First-principles data

| Crystal | Symmetry | System | Functional | Remark | Result |
|---|---|---|---|---|---|
| orthorhombic ordered NiGe₀.₅Si₀.₅ | Pmc2₁, No. 26 | - | rev-vdW-DF2 | - | density of states within about 0.2 eV of the Fermi energy 0.300 states/eV per atom |
| trigonal ZrSi₄C₃Ge₂ | P3m1, No. 156 | - | SCAN | doubtful | density of states within about 0.2 eV of the Fermi energy 0.254 states/eV per atom |
| tetragonal ordered Cs₀.₅Li₀.₅AgCl₃ | I4̄m2, No. 119 | under an applied pressure of 1.5 GPa | vdW-DF-cx | - | density of states within about 0.2 eV of the Fermi energy 0.244 states/eV per atom |
| δ-Pd2Al3 | P-3m1 | - | PBE | - | density of states within about 0.2 eV of the Fermi energy 0.239 states/eV per atom; intraband plasma frequency ω_p (isotropic average) 5.798 eV; basal-plane Drude plasma energy ħω_p 6.153 eV; c-axis Drude plasma frequency 5.014 eV; direction-averaged resistivity scaling figure of merit (ρ_0λ) 14.16 10⁻¹⁶ Ω m²; product of resistivity and electron mean free path in the ab plane 12.71 10⁻¹⁶ Ω m² |